DFT results

With PBE+U, we obtain for monoclinic Rb3CrSi2O7 in C2/c a net magnetic moment μ of 0.23 Bohr magnetons per atom. Calculations on B2 AlRu in Pm-3m with revPBE yield a density of states within about 0.2 eV of the Fermi energy of 0.831 states/eV per atom and a mean carrier speed at the Fermi energy of 5.335 10⁵ m/s. Calculations on Sr2Ge2As3Cl3 in Cm with GGA-PBE yield a first-shell ⟨d⟩ at the Ge site of 2.869 angstrom. Calculations on monoclinic Ba2LaRuO6 in C2/m with r²SCAN yield a volumetric mass density of 6.467 g/cm^3, a mean nearest-neighbor separation of 2.160 angstrom, a lattice constant a of 10.45 angstrom, a b of 6.025 angstrom, a unit-cell parameter c of 6.097 angstrom and a β (conventional cell) of 125.2 degrees.